DFT results

GaPdO2 (#194) was studied in SCAN, where its N(E) within ~0.4 eV of E_F equals 0.125 states/eV per atom.
Mo6Zr2S15Cl (#1) was studied in r²SCAN+D3(BJ), where its N(E) within ~0.4 eV of E_F equals 0.238 states/eV per atom.
A neutral Sc monovacancy (site 1 of 3) in AuSc5Mg4 (#123) (40-atom cell) was studied in BLYP, where its N(E) within ~0.4 eV of E_F equals 1.107 states/eV per atom.
A neutral In monovacancy in SnIn2Mg9 (#123) (24-atom cell) was studied in LDA, where its N(E) within ~0.4 eV of E_F equals 0.389 states/eV per atom.
Within r²SCAN+SOC, Pt replacing Sn in Sn2Ru (#140) (1 in 16) is found to have a N(E) within ~0.4 eV of E_F of 0.614 states/eV per atom.
Al2Sc6CN (#139) was studied in r2SCAN, where its N(E) within ~0.4 eV of E_F equals 0.335 states/eV per atom.
Within mBEEF, AlPd4Mg3 (#139) is found to have a N(E) within ~0.4 eV of E_F of 0.376 states/eV per atom.
Within LDA, Pb replacing Al (next to 12 Ag) in Al3Ag7 (#2) (1 in 9) is found to have a N(E) within ~0.4 eV of E_F of 0.273 states/eV per atom.
Within optB88-vdW, a neutral native La interstitial in Ag3PdLa4 (#25) (32-atom cell) is found to have a N(E) within ~0.4 eV of E_F of 0.973 states/eV per atom.
Cd replacing vanadium in MoNbV2S8 (#44) (1 in 4) was studied in rVV10, where its N(E) within ~0.4 eV of E_F equals 0.579 states/eV per atom, its electron spin polarization in an energy window around E_F equals 14.00 %, its net spin magnetic moment per cell equals 2.513 Bohr magnetons and its maximum spin magnetic moment on a single atom equals 0.825 Bohr magnetons.
Within LDA, CuCd6InO8 (P-42m) is found to have a N(E) within ~0.4 eV of E_F of 0.329 states/eV per atom, an electron spin polarization in an energy window around E_F of -28.17 % and a maximum spin magnetic moment on a single atom of 0.276 Bohr magnetons.
A neutral Rh-on-Hf antisite in ZnRh2Hf (#225) (32-atom cell) was studied in r2SCAN, where its N(E) within ~0.4 eV of E_F equals 0.345 states/eV per atom.
A neutral Te monovacancy (site 2 of 2) in La4AsTe3 (#166) (32-atom cell) was studied in r²SCAN+SOC, where its N(E) within ~0.4 eV of E_F equals 0.591 states/eV per atom.
A neutral Nb-on-Mo antisite (next to 8 Mo) in NbMo8 (I4/mmm) (27-atom cell) was studied in PBEsol, where its N(E) within ~0.4 eV of E_F equals 0.608 states/eV per atom.
SnNb3S6 (#182) was studied in LDA, where its N(E) within ~0.4 eV of E_F equals 0.344 states/eV per atom.
Within LDA, Ti replacing Yb in cubic Laves phase Co2Yb (12.5% Ti) is found to have a N(E) within ~0.4 eV of E_F of 3.065 states/eV per atom, an electron spin polarization in an energy window around E_F of -33.87 %, a net spin magnetic moment per cell of 10.38 Bohr magnetons and a maximum spin magnetic moment on a single atom of 0.759 Bohr magnetons.
Within HSE12s, a neutral Mg-on-Au antisite (next to 6 Au, 1 Ga and 7 Mg) in GaAu6Mg5 (#12) (24-atom cell) (remark: doubtful) is found to have a N(E) within ~0.4 eV of E_F of 0.273 states/eV per atom.
A neutral Li interstitial in CuMgSb (#36) (24-atom cell) was studied in PBEsol, where its N(E) within ~0.4 eV of E_F equals 0.211 states/eV per atom.
Within PBEsol, Pb replacing Mo in MoN (#156) (1 in 18) is found to have a N(E) within ~0.4 eV of E_F of 0.524 states/eV per atom.
A neutral Ir-on-Y antisite in Ir4YSr (#216) (24-atom cell) was studied in r2SCAN, where its N(E) within ~0.4 eV of E_F equals 0.796 states/eV per atom.
Al3Cr (#139) was studied in HSE12s, where its N(E) within ~0.4 eV of E_F equals 0.225 states/eV per atom and its maximum spin magnetic moment on a single atom equals 3.769 Bohr magnetons.
Within vdW-DF-cx, Rb replacing K (site 1 of 2) in PbTa2K3O9 (#164) (1 in 6) is found to have a N(E) within ~0.4 eV of E_F of 0.446 states/eV per atom.
Within OFR2, Ir3La7 (#186) is found to have a N(E) within ~0.4 eV of E_F of 1.086 states/eV per atom.
Within optB88-vdW, Cr23C6 (#225) is found to have a N(E) within ~0.4 eV of E_F of 0.871 states/eV per atom.